compound  symmetry  case  theory  N(E) within ~0.4 eV of E_F [states/eV per atom]
MgPtAl5  P4/mmm  neutral Mg-on-Pt antisite, 28-atom cell  r²SCAN  0.322
orthorhombic WMoRu4Ir2  Amm2, No. 38  -  GGA-PBEsol  0.713
monoclinic Ca6Mg5Al  C2/m, No. 12  Zn(Mg) (site 1 of 3), substitution level 1/10  LDA  0.737
Ti4Co3  P63/m  -  optB86b-vdW  0.729